Task: estimate the DFT-LDA result for silica (space group I41/amd, tetragonal) (remark: doubtful: it includes the strain energy of another functional's geometry).
Answer: energy relative to the C2/c phase 5.60 meV atom⁻¹